- HfO2 in Pca21, C on O's site next to a vacancy of O, charge -4, at a 3-fold site of O, C1 symmetry: PBEsol at r2SCAN's lattice ⟨d(C–Hf)⟩ over 3 Hf neighbors of the defect C 2.083 Å